Computed values

HSE06 hybrid DFT predicts that N on O's site next to a vacancy of O in α-quartz SiO2 (P3221) (remark: N_O–v_O(+1) is lower with its parts further apart) has a binding energy (positive if they attract) (N_O(0) + v_O(+1) → N_O–v_O(+1)) of 2.30 eV.